Simulation summary

- trigonal PtTiS2Se2 (#156): r²SCAN+D3(BJ) lowest ω_opt(Γ) (< 0 if imaginary) 30.39 1/cm
- rock-salt InTe, (111)-plane biaxial strain: +2.4%: MACE-MPA-0 (machine-learned potential) lowest ω_opt(Γ) (< 0 if imaginary) 59.41 1/cm
- tetragonal Al2ZnPtCa (#107): hybrid DFT (HSE06) C33 120.6 GPa, C44 35.96 GPa, νH 0.333, vL (polycrystal) 4.315 km s⁻¹, vt (polycrystal) 2.158 km s⁻¹, Debye temperature from elastic constants 268.0 K
- MgZn5O6 (C222): DFT (r2SCAN) (remark: without LO-TO splitting) highest phonon wavenumber at q = 0 (without LO–TO splitting) 583 1/cm
- monoclinic HfZn2O4 (#12), (010)-plane biaxial strain: -0.5%: DFT (r2SCAN) theoretical band-gap energy 3.34 eV
- monoclinic ZnMg3SeTe3 (#8), biaxially strained by +1.5% in the (100) plane, cell otherwise fixed: hybrid DFT (HSE06) theoretical band-gap energy 2.42 eV
- cubic CdMgRb2F6 (#225), (001)-plane biaxial strain: +0.75%: HSEsol theoretical band-gap energy 7.12 eV
- trigonal ZrHf2S6 (#162): r²SCAN+D3(BJ) directionally averaged lattice thermal conductivity κL at 300 K 9.565 W m⁻¹ K⁻¹, phonon thermal conductivity perpendicular to the c-axis at 300 K 13.06 W m⁻¹ K⁻¹, c-axis lattice thermal conductivity at 300 K 2.570 W m⁻¹ K⁻¹, lattice thermal conductivity (κxx + κyy + κzz)/3 at 300 K with one isotope per element 9.632 W m⁻¹ K⁻¹
- orthorhombic AlSc3C (#65): optB86b-vdW mean atomic volume 18.1 A^3/atom
- tetragonal IrO2 (#136), [100], [001] shear strain component = +1.12%: DFT (r2SCAN) (remark: without LO-TO splitting) highest phonon wavenumber at q = 0 (without LO–TO splitting) 755 1/cm [experiment: unstrained IrO2 (rutile, P42/mnm): highest zone-centre phonon 752 cm⁻¹ (A1g, highest of Raman-active modes only, Raman scattering)]
- Sc3O (P6322): optB86b-vdW (remark: doubtful: it includes the strain energy of another functional's geometry) ΔHf -1.58 eV per atom
- rhombohedral Al2S3 (#148): r²SCAN-L relative total energy (I41md phase taken as zero) 25.83 meV atom⁻¹